Compound; Space group; Theory; Remark; Energy of mixing from Ag2ZnCl4 and Au2ZnCl4 in the I-4 structure [meV/atom]
AgAuZnCl4; I-4; DFT (r2SCAN); doubtful: the cell and its end members may not have kept one structure; -0.960